First-principles data

When a Rh12Si7Sr2(0001) slab (space group #174) is calculated with DFT (r2SCAN), the surface energy is 1.74 J/m2. When the (112) surface of famatinite Cu3SbS4 (space group I-42m) is calculated with DFT (r2SCAN), the surface energy is 0.33 J/m2. When an Al16Co7Ti6(100) slab (space group #225) is calculated with DFT (r2SCAN), the surface energy is 2.19 J/m2. When a B2Ti2W(301) slab (space group #127) is calculated with DFT (r2SCAN), the surface energy is 3.28 J/m2. We ran r2SCAN+rVV10 on the (0001) surface of LiHf3Se6 (space group P-31m) and found that its surface energy is 0.30 J/m2. When a Nb2Ni3Se8(110) slab (space group #55) (spin-unpolarized) is calculated with DFT (r2SCAN), the surface energy is 0.18 J/m2. We ran DFT (r2SCAN) on an A15 GeMo3(310) slab (space group #223) and found that its surface energy is 2.66 J/m2. When a Ga3N3OZn(110) slab (space group #31) is calculated with DFT (r2SCAN), the surface energy is 1.75 J/m2. We ran DFT (r2SCAN) on the (112) surface of Ta4GeB (space group P4/mcc) and found that its surface energy is 2.87 J/m2. When an AlBaGe(10-11) slab (space group #187) is calculated with DFT (r2SCAN), the surface energy is 0.59 J/m2. When a BeHg2Te3(100) slab (space group #36) is calculated with DFT (r2SCAN), the surface energy is 0.13 J/m2. When a HgPm4S2(10-10) slab (space group #194) is calculated with r2SCAN+rVV10, the surface energy is 0.89 J/m2.